Simulation summary

harmonic transition-state theory on RPBE//rev-vdW-DF2 gives adsorbed SiH2N(CH3)2 splitting into adsorbed N(CH3)2 and SiH2 on tetragonal MoSi2(110) with Mo/Si termination a log10 of the forward rate constant in s⁻¹ at 200 °C of 6.8, a log10 of the forward rate constant in s⁻¹ at 300 °C of 7.8, a log10 of the forward rate constant in s⁻¹ at 400 °C of 8.5 and a base-10 logarithm of the per-site reverse rate constant in s⁻¹ at 300 °C and unit coverages of 5.5.
harmonic transition-state theory on rev-vdW-DF2 predicts that the reaction Cu(dmap)2* → Cu(CH3N(CH3)CH2C(CH3)O)(dmap)* + H* on Al-terminated θ-CuAl2(001) precovered with 16.4 H per nm² (1.83 nm² cell, dmap: 1-dimethylamino-2-propoxide) (remark: this method missed its lab check on clean surfaces' barriers; the surface itself rearranges; a bond is so stretched that an adsorbate may be little more than its pieces; the layer rearranges into a higher form than its reference, and a lower one may exist; an adsorbed state may be short-lived; it may split as it lands; the saddle has no imaginary mode on a rigid slab; may include a further rebuilding of the surface; may be too fast, as any rise to the separated fragments isn't counted) has a log10 of the forward rate constant in s⁻¹ at 200 °C of -6.6, a log10 of the forward rate constant in s⁻¹ at 300 °C of -3.2 and a log10 of the forward rate constant in s⁻¹ at 400 °C of -0.8.
harmonic transition-state theory on r²SCAN+rVV10//rev-vdW-DF2 predicts that the reaction Rh(cyclo[CCH2CH2CHCHCH2CH2CH])(acac)* → Rh(acac)* + cyclo[CCH2CH2CHCHCH2CH2CH]* on Rh(211) (acac: acetylacetonate) (remark: the same calculation in rev-vdW-DF2 missed its lab check on barriers; an adsorbate's ring lies on the surface, and has nearly left its metal; the slab's lower magnetic state isn't used) has a log10 of the forward rate constant in s⁻¹ at 200 °C of 11.7, a log10 of the forward rate constant in s⁻¹ at 300 °C of 11.9 and a log10 of the forward rate constant in s⁻¹ at 400 °C of 12.0.
harmonic transition-state theory on RPBE//rev-vdW-DF2 gives the reaction Sc(Me-amd)Cp2* → Sc(CH3NC(CH3)NCH2)Cp2* + H* on Al/Sc-terminated Al3Sc(111) precovered with 6.9 H per nm² (2.03 nm² cell, Me-amd: N,N'-dimethylacetamidinate) (remark: the search may have missed a lower arrangement of the layer; may be too fast, as any rise to the separated fragments isn't counted; the reactant is unbound in this method, so this means little) a log10 of the forward rate constant in s⁻¹ at 200 °C of -2.0, a log10 of the forward rate constant in s⁻¹ at 300 °C of 0.4 and a log10 of the forward rate constant in s⁻¹ at 400 °C of 2.1.
harmonic transition-state theory on rev-vdW-DF2 gives the dissociation of adsorbed IrH(PF3)4 into adsorbed Ir(PF3)4 and H on PF3-precovered Ir(111) (1.9 PF3 per nm²) (periodic surface cell of 1.61 square nanometres) (remark: this method missed its lab check on clean surfaces' barriers; an adsorbed state may be short-lived; only a state on top of the layer, and a chemisorbed one may have been missed; no saddle, as the path falls straight to the products; may be too fast, as any rise to the separated fragments isn't counted; further bonds break past the saddle) a log10 of the forward rate constant in s⁻¹ at 200 °C of 9.4, a log10 of the forward rate constant in s⁻¹ at 300 °C of 9.7 and a log10 of the forward rate constant in s⁻¹ at 400 °C of 9.9.
harmonic transition-state theory on optB88-vdW//rev-vdW-DF2 predicts that the reaction Hf(CH3O)(MeCp)2N* → Hf(CH3O)(MeCp)2* + N* on Hf/N-terminated HfN(100) (remark: the same calculation in rev-vdW-DF2 missed its lab check on barriers) has a log10 of the forward rate constant in s⁻¹ at 200 °C of -15.9, a log10 of the forward rate constant in s⁻¹ at 300 °C of -10.9, a log10 of the forward rate constant in s⁻¹ at 400 °C of -7.3 and a base-10 logarithm of the per-site reverse rate constant in s⁻¹ at 300 °C and unit coverages of 9.0.
harmonic transition-state theory on optB88-vdW//rev-vdW-DF2 gives the reaction AlHI* → AlH* + I* on Al-terminated NiAl(100) (remark: the same calculation in rev-vdW-DF2 missed its lab check on barriers) a log10 of the forward rate constant in s⁻¹ at 200 °C of 10.7, a log10 of the forward rate constant in s⁻¹ at 300 °C of 10.9, a log10 of the forward rate constant in s⁻¹ at 400 °C of 11.1 and a base-10 logarithm of the per-site reverse rate constant in s⁻¹ at 300 °C and unit coverages of 6.0.
harmonic transition-state theory on rev-vdW-DF2 predicts that bond cleavage in MoNBr3* yielding MoNBr2* and Br* on the Mo/N-terminated (001) facet of β-phase Mo2N (remark: this method missed its lab check on barriers) has a log10 of the forward rate constant in s⁻¹ at 200 °C of 12.1, a log10 of the forward rate constant in s⁻¹ at 300 °C of 12.1, a log10 of the forward rate constant in s⁻¹ at 400 °C of 12.2 and a base-10 logarithm of the per-site reverse rate constant in s⁻¹ at 300 °C and unit coverages of 10.9.
harmonic transition-state theory on RPBE//rev-vdW-DF2 gives O elimination from adsorbed CO2 to adsorbed CO on Si-terminated Mo3Si(110) already carrying 3.0 CO/nm² (periodic surface cell of 1.35 square nanometres) (remark: the reactant is unbound in this method, so this means little) a log10 of the forward rate constant in s⁻¹ at 200 °C of 11.7, a log10 of the forward rate constant in s⁻¹ at 300 °C of 12.1 and a log10 of the forward rate constant in s⁻¹ at 400 °C of 12.4.
harmonic transition-state theory on rev-vdW-DF2 predicts that CO2(a) → CO(a) + O(a) on the Al-terminated (10-11) face of Ni2Al3 (remark: this method missed its lab check on barriers) has a log10 of the forward rate constant in s⁻¹ at 200 °C of 6.2, a log10 of the forward rate constant in s⁻¹ at 300 °C of 7.4, a log10 of the forward rate constant in s⁻¹ at 400 °C of 8.3, a base-10 logarithm of the per-site reverse rate constant in s⁻¹ at 300 °C and unit coverages of -1.1 and a log10 γ at 300 °C, γ = reaction probability per gas-surface collision of 0.0.
harmonic transition-state theory on optB88-vdW//rev-vdW-DF2 gives WO2Cl2* → WO2Cl* + Cl* on H-precovered, Si-terminated tetragonal WSi2(112) (7.2 H/nm²) (periodic surface cell of 1.24 square nanometres) (remark: the same calculation in rev-vdW-DF2 missed its lab check on clean surfaces' barriers; the layer rearranges into a higher form than its reference, and a lower one may exist; the saddle has no imaginary mode on a rigid slab; may be too fast, as any rise to the separated fragments isn't counted) a log10 of the forward rate constant in s⁻¹ at 200 °C of 5.5, a log10 of the forward rate constant in s⁻¹ at 300 °C of 6.8 and a log10 of the forward rate constant in s⁻¹ at 400 °C of 7.7.
harmonic transition-state theory on rev-vdW-DF2 gives the reaction N2* → 2 N* on Al-terminated D023-ZrAl3(110) (remark: this method missed its lab check on barriers) a log10 of the forward rate constant in s⁻¹ at 200 °C of 10.2, a log10 of the forward rate constant in s⁻¹ at 300 °C of 10.7, a log10 of the forward rate constant in s⁻¹ at 400 °C of 11.1, a base-10 logarithm of the per-site reverse rate constant in s⁻¹ at 300 °C and unit coverages of -8.0 and a log10 γ at 300 °C, γ = reaction probability per gas-surface collision of -0.1.
harmonic transition-state theory on r²SCAN+rVV10//rev-vdW-DF2 gives the reaction Mo((CH3)3CN)2Cl2* → Mo(CH3C(CH2)(CH3)N)((CH3)3CN)Cl2* + H* on Mo(110) precovered with 5.7 CH3 per nm² (periodic surface cell of 1.75 square nanometres) (remark: the same calculation in rev-vdW-DF2 missed its lab check on clean surfaces' barriers; a ligand has nearly left the adsorbed molecule; may be too fast, as any rise to the separated fragments isn't counted) a log10 of the forward rate constant in s⁻¹ at 200 °C of 4.2, a log10 of the forward rate constant in s⁻¹ at 300 °C of 5.7 and a log10 of the forward rate constant in s⁻¹ at 400 °C of 6.7.
harmonic transition-state theory on RPBE//rev-vdW-DF2 predicts that COH(a) → CO(a) + H(a) on RuAl(110)-Al/Ru has a log10 of the forward rate constant in s⁻¹ at 200 °C of 5.0, a log10 of the forward rate constant in s⁻¹ at 300 °C of 6.4, a log10 of the forward rate constant in s⁻¹ at 400 °C of 7.5 and a base-10 logarithm of the per-site reverse rate constant in s⁻¹ at 300 °C and unit coverages of -5.5.
harmonic transition-state theory on r²SCAN+rVV10//rev-vdW-DF2 predicts that the reaction SiBr* + H* → HBr* + Si* on Si/Ti-terminated C54-TiSi2(131) (axes a < b < c) (remark: the same calculation in rev-vdW-DF2 missed its lab check on barriers; a lower minimum lies just before the saddle; the saddle is mainly another motion than the bond's breaking) has a lg(k_f/s⁻¹) at 200 °C, site-normalised, unit coverages of 11.2, a lg(k_f/s⁻¹) at 300 °C, site-normalised, unit coverages of 11.6 and a lg(k_f/s⁻¹) at 400 °C, site-normalised, unit coverages of 11.9.
harmonic transition-state theory on r²SCAN+rVV10//rev-vdW-DF2 predicts that SiH3SiHSiH3* dissociation into SiH3SiH* + SiH3* on the silicon-terminated (210) surface of TiSi (b < c < a setting) (remark: the same calculation in rev-vdW-DF2 missed its lab check on barriers; an adsorbate has partly split) has a log10 of the forward rate constant in s⁻¹ at 200 °C of 7.6, a log10 of the forward rate constant in s⁻¹ at 300 °C of 8.5 and a log10 of the forward rate constant in s⁻¹ at 400 °C of 9.1.
harmonic transition-state theory on rev-vdW-DF2 predicts that the reaction Al(acac)I2* → Al(acac)I* + I* on Al/Cu-terminated η2-CuAl(001) (axes b < c < a) (acac: acetylacetonate) (remark: this method missed its lab check on barriers) has a log10 of the forward rate constant in s⁻¹ at 200 °C of 11.7, a log10 of the forward rate constant in s⁻¹ at 300 °C of 11.8, a log10 of the forward rate constant in s⁻¹ at 400 °C of 11.9, a base-10 logarithm of the per-site reverse rate constant in s⁻¹ at 300 °C and unit coverages of 6.0 and a log10 γ at 300 °C, γ = reaction probability per gas-surface collision of 0.0.
harmonic transition-state theory on optB88-vdW//rev-vdW-DF2 gives the CH3C(C)(CH3)NH2* fragmentation step giving CH3C(C)CH3* + NH2* on an W(110) slab (remark: the same calculation in rev-vdW-DF2 missed its lab check on barriers) a log10 of the forward rate constant in s⁻¹ at 200 °C of 5.5, a log10 of the forward rate constant in s⁻¹ at 300 °C of 6.9, a log10 of the forward rate constant in s⁻¹ at 400 °C of 7.9 and a base-10 logarithm of the per-site reverse rate constant in s⁻¹ at 300 °C and unit coverages of 0.2.
harmonic transition-state theory on r²SCAN+rVV10//rev-vdW-DF2 predicts that the reaction AlH(CH3)2* → AlH(CH3)* + CH3* on Al-terminated γ-TiAl(110) precovered with 8.8 Cl per nm² (periodic surface cell of 1.37 square nanometres) (remark: the same calculation in rev-vdW-DF2 missed its lab check on clean surfaces' barriers; the surface itself rearranges; the layer rearranges into a lower form than its reference; it may split as it lands; the layer has a lower arrangement that the search missed; counts from the reactant's rearranged layer; the top may be too high, as its layer is in a higher form than the reactant's; the search may have missed a lower arrangement of the layer; may include a further rebuilding of the surface; the layer is metastable; the slab's lower magnetic state isn't used) has a log10 of the forward rate constant in s⁻¹ at 200 °C of 7.7, a log10 of the forward rate constant in s⁻¹ at 300 °C of 8.3 and a log10 of the forward rate constant in s⁻¹ at 400 °C of 8.8.
harmonic transition-state theory on rev-vdW-DF2 predicts that the SiH3N(CH3)2* → SiH2N(CH3)2* + H* reaction on N(CH3)2-precovered (4.1 N(CH3)2/nm²) RuSi(110) of CsCl type with Ru/Si termination (periodic surface cell of 0.97 square nanometres) (remark: this method missed its lab check on clean surfaces' barriers; the surface itself rearranges; the layer rearranges into a higher form than its reference, and a lower one may exist; a pose with a barely broken bond is lower; an adsorbed state may be short-lived; an earlier saddle may be higher; may be too fast, as any rise to the separated fragments isn't counted) has a log10 of the forward rate constant in s⁻¹ at 200 °C of 12.2, a log10 of the forward rate constant in s⁻¹ at 300 °C of 12.3 and a log10 of the forward rate constant in s⁻¹ at 400 °C of 12.4.
harmonic transition-state theory on rev-vdW-DF2 predicts that the reaction CH3OH* → CH3* + OH* on Ru(0001) precovered with 5.9 CH3 per nm² (periodic surface cell of 1.02 square nanometres) (remark: this method missed its lab check on clean surfaces' barriers) has a log10 of the forward rate constant in s⁻¹ at 200 °C of -2.3, a log10 of the forward rate constant in s⁻¹ at 300 °C of 0.5, a log10 of the forward rate constant in s⁻¹ at 400 °C of 2.6, a base-10 logarithm of the per-site reverse rate constant in s⁻¹ at 300 °C and unit coverages of -6.3 and a log₁₀ of the reaction probability per gas-surface collision at 300 °C, without blocking by the layer of -12.3.
harmonic transition-state theory on RPBE//rev-vdW-DF2 gives the SiI2N(CH3)2* → N(CH3)2* + SiI2* step on the Si-terminated ZrSi2(021) slab (bulk axes ordered c < a < b) (remark: the barrier may be too low, as DFT didn't follow the whole path) a log10 of the forward rate constant in s⁻¹ at 200 °C of 9.6, a log10 of the forward rate constant in s⁻¹ at 300 °C of 10.2, a log10 of the forward rate constant in s⁻¹ at 400 °C of 10.6 and a base-10 logarithm of the per-site reverse rate constant in s⁻¹ at 300 °C and unit coverages of 3.4.
harmonic transition-state theory on r²SCAN+rVV10//rev-vdW-DF2 gives the reaction Ni(CH2CHCH2)(Cp)* → Ni(Cp)* + CH2CHCH2* on Si-terminated NiSi2(111) precovered with 5.2 CH3 per nm² (1.15 nm² cell) (remark: the same calculation in rev-vdW-DF2 missed its lab check on clean surfaces' barriers; DFT didn't follow the whole path; may be too fast, as any rise to the separated fragments isn't counted) a log10 of the forward rate constant in s⁻¹ at 200 °C of 6.6, a log10 of the forward rate constant in s⁻¹ at 300 °C of 8.0, a log10 of the forward rate constant in s⁻¹ at 400 °C of 8.9 and a log₁₀ of the reaction probability per gas-surface collision at 300 °C, without blocking by the layer of -3.7.
harmonic transition-state theory on rev-vdW-DF2 gives Si3H8* → SiH3SiH2SiH2* + H*, Ni/Si-terminated NiSi(111), 1.9 acac nm⁻² precoverage (1.54 nm² cell, acac: acetylacetonate) (remark: this method missed its lab check on clean surfaces' barriers; an adsorbed state may be short-lived) a log10 of the forward rate constant in s⁻¹ at 200 °C of 9.7, a log10 of the forward rate constant in s⁻¹ at 300 °C of 10.2 and a log10 of the forward rate constant in s⁻¹ at 400 °C of 10.5.